Computed values

r2SCAN predicts that Cr6CeS8 (space group R-3) has a N_5d(EF) of Ce in states/(eV·Ce atom) of 0.058, a N_4f(EF) of Ce in states/(eV·Ce atom) of 0.093, a N_3d(EF) of Cr in states/(eV·Cr atom) of 0.34 and a N_3p(EF) of S in states/(eV·S atom) of 0.072.